## AlB2-type NbB2 in P6/mmm
PBEsol+DMFT results
largest paramagnetic-state d-shell local moment at long times: 0.055 μ_B
largest instantaneous d-electron local moment: 1.677 μ_B
quasiparticle mass renormalisation: 1.061

## ordered Mg<sub>0.25</sub>Hg<sub>0.75</sub>S<sub>0.25</sub>Se<sub>0.5</sub>Te<sub>0.25</sub> in #8
SevenNet-l3i5+D3(BJ) (machine-learned potential) results
remark: without LO-TO splitting
highest phonon wavenumber at q = 0 (without LO–TO splitting): 319 cm-1